{"formula": "Sn_Ga-F complex near the a-Al₂O₃/a-InGaZnO₄ interface", "case": "6.9 Å into the a-InGaZnO₄ from interface 1", "xc": "r²SCAN", "remark": "one site in one model; includes a wider rearrangement of the stack; not checked against measurements", "energy to release F to an interstitial site 6.3 Å into amorphous InGaZnO₄, Fermi level at the VBM of amorphous InGaZnO₄ [eV]": 0.14}